At the r2SCAN+rVV10 level, an inhibitor layer of CF3C2H4SH (bound by CF3C2H4SH → C3H4SF3* + ½ H2) on bare W(110) (1.48 nm² cell, 0.7 molecules per nm²) (remark: its electronic state is in doubt) shows an average S-W bond length to the surface of 2.43 Å, a mean net Bader charge of the largest adsorbed fragment per molecule of -0.63 e and a μ_cell(inhibited) − μ_cell(uninhibited), positive for the positive end outward of 0.06 e Å.